First-principles data

Task: estimate the AFQMC result for ordered CaSe₀.₅Te₀.₅ in R3m, No. 160.
Answer: cohesive energy (E_coh) 3.891 eV per atom

Task: estimate the AFQMC result for Sr₃BeN₂O in P4/mmm, No. 123.
Answer: cohesive energy (E_coh) 4.522 eV per atom

Q: What does AFQMC give for K2TlPO4 in Imm2?
A: The cohesive energy (E_coh) is 4.455 eV per atom.

Q: What does AFQMC give for SnSeS in P2/m, No. 10?
A: The cohesive energy (E_coh) is 3.450 eV per atom.

Q: What does AFQMC give for zinc-blende InP?
A: The cohesive energy (E_coh) is 3.390 eV per atom.
Experimentally, it has a cohesive energy of 630 kJ/mol, or 3.26 eV per atom (heats of formation).

Q: What does AFQMC give for Mg2NH in R-3m?
A: The cohesive energy (E_coh) is 3.226 eV per atom.

Q: What does AFQMC give for B2 MgO?
A: The cohesive energy (E_coh) is 4.335 eV per atom.
In experiments on MgO (Fm-3m), the cohesive energy is 5.2 eV per atom (from formation heats).

Q: What does AFQMC give for KHF₂ in R-3m, No. 166?
A: The cohesive energy (E_coh) is 3.649 eV per atom.

Q: What does AFQMC give for BrCl in Cm?
A: The cohesive energy (E_coh) is 1.391 eV per atom.

Task: estimate the AFQMC result for ZnGeN₂ in R-3m, No. 166.
Answer: cohesive energy (E_coh) 3.704 eV per atom

Q: What does AFQMC give for NaIF₆ in R-3, No. 148?
A: The cohesive energy (E_coh) is 2.778 eV per atom.

Task: estimate the AFQMC result for CdGa₂O₄ in P-42m, No. 111.
Answer: cohesive energy (E_coh) 4.343 eV per atom